First-principles data

rev-vdW-DF2 predicts that the reaction N2O* → NO* + N* on Ru(0001) precovered with 4.9 C2H5 per nm² (1.02 nm² cell) (remark: this method missed its lab check on clean surfaces' barriers; the layer has a lower arrangement that the search missed; the layer rearranges into a higher form than its reference, and a lower one may exist; the search may have missed a lower arrangement of the layer) has an activation barrier relative to the adsorbed reactant of 0.12 eV, an activation barrier for the back reaction starting from separately adsorbed products of 2.30 eV and a difference in gas-referenced transition-state energy between the covered and clean surfaces (covered − clean) of 0.04 eV. r²SCAN+rVV10//rev-vdW-DF2 predicts that the formation of COOH* and H* from HCOOH* on the Rh(111) slab with Cp preadsorbed at a surface density of 1.3 nm⁻² (slab area 1.57 × 10⁻¹⁴ cm² per cell) (remark: the same calculation in rev-vdW-DF2 missed its lab check on clean surfaces' barriers; the slab's lower magnetic state isn't used) has an activation barrier relative to the adsorbed reactant of 0.25 eV and an activation barrier for the back reaction starting from separately adsorbed products of 1.14 eV.